Computed values

r2SCAN meta-GGA gives Pd4Ca3As4 in Pmmm, no. 47 a 4d-projected electron count per Pd site in the occupied bands of 9.3, a normalized first moment of the occupied Pd 4d projected density of states about E_F of -3.19 eV, a 4s-projected electron count per As site in the occupied bands of 1.7, a normalized first moment of the occupied As 4s projected density of states about E_F of -11.46 eV, a 4p-projected electron count per As site in the occupied bands of 4.0 and a normalized first moment of the occupied As 4p projected density of states about E_F of -3.43 eV.
r2SCAN meta-GGA predicts that Zr2NbSn in P4/mmm has a volume per atom of 21.2 A^3/atom.
r2SCAN meta-GGA predicts that PdSrBaO3 in Imm2, no. 44 has an E_f of -2.22 eV atom⁻¹.
r2SCAN meta-GGA gives AgLiK2F6 in Fm-3m, no. 225 a zz component of the K electric-field-gradient tensor in its principal axis system of 0.00 ×10²¹ V/m², a zz component of the Li electric-field-gradient tensor in its principal axis system of 0.00 ×10²¹ V/m², a zz component of the Ag electric-field-gradient tensor in its principal axis system of 0.022 ×10²¹ V/m², a η_Q(Ag) of 0.00, a zz component of the F electric-field-gradient tensor in its principal axis system of 13.9 ×10²¹ V/m² and a η_Q(F) of 0.00.
r2SCAN meta-GGA predicts that Ga4Cu2Sc3 in C2/m, no. 12 has a volume per atom of 16.9 A^3/atom.
r2SCAN meta-GGA gives Ga2ZnPt in Cmcm, no. 63 a volume per atom of 16.1 A^3/atom.
r²SCAN+U+rVV10 gives FeZnCs6O5 in Cm, no. 8 an energy above the convex hull of 8 meV per atom and a calculated density of 5.09 g/cm3.
r2SCAN meta-GGA predicts that SnMgCs2 in Cmcm, no. 63 has an elastic constant C11 of 24.1 GPa, an elastic constant C12 of 5.3 GPa, an elastic constant C13 of 5.2 GPa, an elastic constant C22 of 18.8 GPa, an elastic constant C23 of 10.3 GPa and an elastic constant C33 of 18.3 GPa.